{"formula": "CoMo₇", "sg": "Im-3m, cubic", "xc": "r2SCAN", "volumetric mass density [g/cm^3]": 9.999, "nearest-neighbor distance averaged over all atoms [Å]": 2.701, "lattice parameter a [Å]": 6.237, "Mo-site bond length averaged over the 8 nearest neighbours [Å]": 2.701}
{"formula": "Au₂MnSn", "sg": "Fm-3m, cubic", "xc": "HSE06", "remark": "doubtful: it includes the strain energy of another functional's geometry", "formation energy per atom [eV per atom]": -0.19}